[harmonic transition-state theory on optB88-vdW//rev-vdW-DF2] the reaction Ru(PhEt)(chd)* → Ru(chd)* + PhEt* on Ru(0001) precovered with 7.5 NH per nm², 1.59 nm² cell, PhEt: ethylbenzene, chd: 1,3-cyclohexadiene (remark: the same calculation in rev-vdW-DF2 missed its lab check on clean surfaces' barriers; DFT didn't follow the whole path; may be too fast, as any rise to the separated fragments isn't counted): log10 kf(200 °C) in s⁻¹ = -2.1, log10 kf(300 °C) in s⁻¹ = 0.4, log10 kf(400 °C) in s⁻¹ = 2.2, base-10 logarithm of the reaction probability per incident gas molecule at 300 °C, if not blocked by the layer = -7.6
[harmonic transition-state theory on optB88-vdW//rev-vdW-DF2] cyclo[C(CHCH3)CHCHCHCH]_ad + O_ad → cyclo[C(CHCH2)CHCHCHCH]_ad + OH_ad on the (110) surface of Mo (remark: the same calculation in rev-vdW-DF2 missed its lab check on barriers): lg(kf/s⁻¹) at 200 °C, site-normalised, unit coverages = 1.5, lg(kf/s⁻¹) at 300 °C, site-normalised, unit coverages = 3.5, lg(kf/s⁻¹) at 400 °C, site-normalised, unit coverages = 4.9, log10 of the reverse rate constant in s⁻¹ at 300 °C, per site at unit coverages = 7.2